{"formula": "hydrogen interstitial (H_i) in low-density amorphous InGaZnO4, density 5.53 g/cc", "case": "N = 168 atoms, sample 5, E_F − E_CBM = 0, with respect to ½H2", "xc": "DD-PBE0", "remark": "a learned potential made the glass; the activation energy is too high, to judge by measurements", "E_f + E_m (lowest formation energy, long-range migration barrier), q = +1 [eV]": 0.66}
{"formula": "regular N site near the Si3N4/Si(001) interface", "case": "2.0 Å into the amorphous Si3N4 from interface 2, total charge +1, reaction: H in a bond of the channel → H on the interface's N", "xc": "HISS", "remark": "one path at one site in one model; not checked against measurements", "ΔE‡ (forward) [eV]": 2.33, "reverse reaction barrier [eV]": 2.05, "reaction energy [eV]": 0.28}
{"formula": "Cl on the Al site at the Σ3 (112)[1-10] symmetric tilt GB in L1_2 Al3Sc", "case": "solute coverage of 0.61 nm⁻²", "xc": "PBEsol + Landauer transport", "remark": "the same calculation in r2SCAN missed its lab check on pure metals' clean boundaries; may not be converged", "increase in resistance-area product over the clean boundary [fΩ m²]": 0.1, "resistance–area product (RA) [fΩ m²]": 1.83, "average electron reflection coefficient [%]": 50.9, "G/A (Landauer) [×10¹⁵ S/m²]": 0.2773}
{"formula": "CH2CHCH2* on Si-terminated NiSi2(111) precovered by CH3* at 5.2 nm⁻²", "case": "cell cross-section 1.15 nm^2", "xc": "rev-vdW-DF2", "shortest C–Si bond length between adsorbate and surface [Å]": 1.94, "maximum C-H bond length within the adsorbate [Å]": 1.10, "longest C-C bond length in the adsorbate [Å]": 1.48}